First-principles data

Q: What does r²SCAN give for Pt₂NiCo₈ (Cm)?
A: The density of states within about 0.4 eV of the Fermi energy is 0.841 states/eV per atom, the spin polarization near E_F is -69.93 %, the largest atomic spin magnetic moment is 2.054 μ_B and the alloy formation enthalpy from the C2/m parent compounds Co₈Ni₃ and Co₈Pt₃ is 2.440 meV atom⁻¹.

Task: estimate the HSE06 result for an Al_Ga× center (site 2 of 3) in AlGa₃In₃As₇ (P1) (28-site supercell).
Answer: mean outward relaxation of the nearest neighbours around the defect -0.005 Å and maximum atomic displacement in the host lattice 0.006 Å

Task: estimate the HSE06 result for a Sb_Te center (site 3 of 3) in ZnCd₄Se₂Te₃ (C2) (1 out of 9) (remark: doubtful: it includes the strain energy of another functional's geometry).
Answer: substitutional energy 1.93 eV

Q: What does AM05 give for a Sn_Al center in AlGa₄As₄Sb (R3m) (1 out of 4) (remark: doubtful: it includes the strain energy of another functional's geometry)?
A: The substitutional energy is 1.13 eV.

Task: estimate the r2SCAN+rVV10 result for a Co_Ru center in Cu₂RuTa (I4/mmm) (1 out of 9).
Answer: substitutional energy 0.70 eV

Q: What does PBEsol give for BiAuTe (P2₁3) (remark: without LO-TO splitting)?
A: The maximum zone-center phonon frequency (no LO-TO splitting) is 130 cm^-1.

Task: estimate the vdW-DF2 result for VSe₂H (R3m).
Answer: calculated bandgap 0.92 eV

Q: What does HSE06 give for the (11-20) surface of NaLiO2 (P63/mmc) (8.2 Å film)?
A: The conduction band minimum below the vacuum level is 1.00 eV.

Task: estimate the PBEsol result for a (110)-oriented NiCo₄Ru surface (Amm2) (t_film = 5.3 Å).
Answer: γ_surf 3.08 J m⁻²

Q: What does r²SCAN give for InScY₂N₄ (Pmm2)?
A: The average electron effective mass is 0.31 m_0.

Q: What does TM give for a (100)-oriented Ag₅Pt₄ surface (I4/mmm) (t_film = 8.5 Å) (remark: doubtful: it includes the strain energy of another functional's geometry)?
A: The γ_surf is 1.79 J m⁻².

Q: What does HSE12 give for the (110) surface of Y5ScAl4 (P4/mmm) (10.1 Å film) (remark: doubtful: it includes the strain energy of another functional's geometry)?
A: The γ_surf is 1.17 J m⁻².

Q: What does PET-OMat-S (machine-learned potential) give for Fe₂YLaCGe₂ (Cm)?
A: The cell volume per atom is 17.3 Å³ per atom.

Q: What does PBEsol give for a (001)-oriented ZrCu₂Te₃ surface (C2/m) (t_film = 21.4 Å)?
A: The density of states within about 0.2 eV of the Fermi energy is 0.102 states/eV per atom.

Task: estimate the BEEF-vdW result for a (111)-oriented VK₂Br₆ surface (Fm3̄m) (t_film = 5.9 Å).
Answer: net magnetic moment μ 0.11 μB/atom

Task: estimate the HSE06 result for a (100)-oriented AlGa₂N₂P surface (Imm2) (t_film = 8.5 Å).
Answer: average nearest-neighbour interatomic distance 1.949 Å, z_max − z_min of the slab's atomic positions 7.787 Å and minimum distance between any two atoms 1.793 Å

Q: What does HSE06 give for a P_O center (5-fold site) in WSrBa₂O₆ (C2/m) (1 out of 24)?
A: The calculated largest gap near E_F is 1.437 eV, the calculated ε(lowest unoccupied) − ε(highest occupied) is 1.437 eV, the total spin moment per cell is 1 μ_B and the largest atomic spin magnetic moment is 0.501 μ_B.

Q: What does HSE06 give for Cl substituting for O (site 6 of 6) in CaLaFeSnO6 (Pc) (1 in 24) (remark: not the ground state)?
A: The calculated ε(lowest unoccupied) − ε(highest occupied) is 1.495 eV, the total spin moment per cell is 19 μ_B and the largest atomic spin magnetic moment is 4.183 μ_B.

Task: estimate the PET-MAD-S 1.6 (machine-learned potential) result for a (112̄0)-oriented SnPb₂SeTe₂ surface (P3m1) (t_film = 8.9 Å).
Answer: γ_surf 0.24 J m⁻²

Q: What does r2SCAN+SOC give for La3CBi (Pm-3m)?
A: The cell volume per atom is 28.5 Å³ per atom.

Q: What does TM give for W substituting for Sc in ScZrRh2 (P4/mmm) (1 in 8)?
A: The density of states within about 0.4 eV of the Fermi energy is 0.667 states/eV per atom.

Q: What does HSE06 give for CsO₃Br (R3m)?
A: The cell volume per atom is 21.3 Å³ per atom.

Task: estimate the r²SCAN result for Au5CuBi4 (I4).
Answer: cell volume per atom 22.6 Å³ per atom

Task: estimate the HSE06 result for a Pt_Ga× center (8-fold site) in Ga₃Pt₄MgSr₂ (P4̄m2) (40-site supercell).
Answer: density of states within about 0.4 eV of the Fermi energy 0.354 states/eV per atom